Computed values

| formula | space group | theory | remark | Pugh's ratio B/G | speed of sound (longitudinal) [km s⁻¹] | transverse elastic wave velocity v_t [km s⁻¹] | mean sound speed [km s⁻¹] | θ_Debye [K] | minimum lattice contribution to the thermal conductivity [W/(m·K)] |
|---|---|---|---|---|---|---|---|---|---|
| Ca-Au compound Ca2Au | Pnma, orthorhombic | DFT-r2SCAN | metallic, and in good metals electrons carry most of the heat | 2.86 | 3.27 | 1.60 | 1.79 | 175 | 0.38 |
| ScRuSbO6 | P42nm, tetragonal | DFT-r2SCAN | - | 2.17 | 7.74 | 4.14 | 4.62 | 611 | 1.8 |
| Bi4TeS5 | C2/m, monoclinic | r2SCAN+rVV10 | - | 1.69 | 2.80 | 1.61 | 1.79 | 172 | 0.35 |
| Mg3(AsO4)2 | P21/c, monoclinic | DFT-r2SCAN | - | 1.84 | 6.06 | 3.40 | 3.79 | 477 | 1.3 |
| CaPdP2O7 | Imma, orthorhombic | DFT-r2SCAN | - | 2.04 | 5.87 | 3.20 | 3.56 | 456 | 1.3 |
| Mg-Ga compound Mg2Ga5 | C2/m, monoclinic | DFT-r2SCAN | metallic, and in good metals electrons carry most of the heat | 4.06 | 3.82 | 1.64 | 1.86 | 211 | 0.57 |
| calcium chromium fluoride (CaCrF4) | I4/mcm, tetragonal | r2SCAN+U | - | 2.11 | 6.21 | 3.35 | 3.73 | 473 | 1.3 |
| strontium nickel copper phosphide (Sr2Ni3CuP4) | P-4m2, tetragonal | DFT-r2SCAN | metallic, and in good metals electrons carry most of the heat | 1.73 | 5.76 | 3.29 | 3.66 | 435 | 1.1 |